Computed values

GLLB-SC gives Ga2AlAs3 (space group I-4m2, tetragonal) a mean electron effective mass of 0.08 electron masses.

PBEsol predicts that NaBiSe2 (space group R-3m, rhombohedral) has a mean electron effective mass of 0.16 electron masses.

LDA gives InGa2P3 (space group I-4m2) a mean electron effective mass of 0.11 electron masses.

LDA gives KBiS2 (space group R-3m) (on the lattice of TlBiS2) a mean electron effective mass of 0.23 electron masses.

Experiment gives unstrained BP (zincblende, F-43m) an electron mass of 0.67 m_e (300 K). PBE gives wurtzite BP (space group P6_3mc, hexagonal) (+2.4% biaxial strain in the (11-20) plane, other dimensions held) (remark: doubtful) a mean electron effective mass of 0.36 electron masses.

PBEsol gives Lu2VPO8 (space group I-4m2, tetragonal) a mean electron effective mass of 1.74 electron masses.

PBEsol gives CaF2 (space group Fm-3m, cubic) (-0.5% biaxial strain in the (001) plane) a mean electron effective mass of 0.55 electron masses.

Experimentally, SiC (F-43m) has an electron mass of 0.345 m_e (cubic, average mass at X valley). PBE+D2 predicts that 3C-SiC (space group F-43m) has a mean electron effective mass of 0.29 electron masses.

PBEsol gives Na4BrCl3 (space group Pm-3m) a mean electron effective mass of 0.37 electron masses.

PBE gives rock-salt NaF (space group Fm-3m) (at 4.5 GPa) a mean electron effective mass of 0.56 electron masses.

LAK gives BaBe2N2 (space group I4/mcm, tetragonal) (remark: doubtful) a mean electron effective mass of 0.48 electron masses.

PBEsol gives antifluorite Rb2Te a mean electron effective mass of 0.29 electron masses.

PBEsol gives oldhamite (CaS) (at 4 GPa) a mean electron effective mass of 0.38 electron masses.

LDA gives CsNaS (space group P4/nmm) (at 1.5 GPa) a mean electron effective mass of 0.59 electron masses.

PBE+D3(BJ) predicts that B2PSb (space group R3m, rhombohedral) has a mean electron effective mass of 0.30 electron masses.

rSCAN predicts that AlBPSb (space group P3m1, trigonal) has a mean electron effective mass of 0.27 electron masses.

r2SCAN+rVV10 gives HInO2 (space group Pmn2_1, orthorhombic) a mean electron effective mass of 0.26 electron masses.

Measurements on unstrained B (β-rhombohedral, R-3m) find an electron mass of 4.5 m_e. r2SCAN+rVV10 gives α-B (space group R-3m) (-1% biaxial strain in the (0001) plane) (remark: doubtful) a mean electron effective mass of 0.95 electron masses.

Experimentally, ZnS (cubic, F-43m) at ambient pressure has an electron mass of 0.34 m_e. AM05 gives zinc-blende ZnS (at 6 GPa) a mean electron effective mass of 0.19 electron masses.

Experimentally, unstrained SrO (Fm-3m) has an electron mass of 0.77 m_e (polaron, Hall mobility). PBEsol+D3(BJ) gives B1 SrO (-0.5% biaxial strain in the (111) plane) a mean electron effective mass of 0.49 electron masses.

PBE gives ordered Sn0.5Ge0.5O2 (space group Cmmm, orthorhombic) a mean electron effective mass of 0.19 electron masses.

PBEsol predicts that Ba4Cl5F3 (space group P-43m, cubic) has a mean electron effective mass of 0.46 electron masses.

GFN1-xTB (tight binding) predicts that ordered Ge0.5Si0.5C (space group P-4m2, tetragonal) (+1% uniaxial strain along [001], other dimensions held) has a mean electron effective mass of 0.39 electron masses.

PBE gives layered LiRhO2 a mean electron effective mass of 1.11 electron masses.